{"compound": "EuGe", "space_group": "Cmcm", "method": "r²SCAN+rVV10", "density [g cm⁻³]": 7.27, "atomisation energy per atom [eV per atom]": 4.07, "N(E_F) [per eV per atom]": 0.82}
{"compound": "HfNbGaC", "space_group": "R3m", "method": "DFT-r2SCAN", "density [g cm⁻³]": 9.62, "energy relative to the most stable decomposition products [meV/atom]": 77, "atomisation energy per atom [eV per atom]": 6.49, "N(E_F) [per eV per atom]": 0.28}
{"compound": "Na2ZnSi2O6", "space_group": "Fdd2, #43", "method": "DFT-r2SCAN", "density [g cm⁻³]": 3.11, "energy relative to the most stable decomposition products [meV/atom]": -3, "atomisation energy per atom [eV per atom]": 5.27, "experimental value": "density 3.1 g/cm³ (zinc chkalovite)"}
{"compound": "Zr3Nb7C3 (zirconium niobium carbide)", "space_group": "P4/mmm, #123", "method": "DFT-r2SCAN", "density [g cm⁻³]": 7.65, "energy relative to the most stable decomposition products [meV/atom]": 34, "atomisation energy per atom [eV per atom]": 6.97, "N(E_F) [per eV per atom]": 0.83}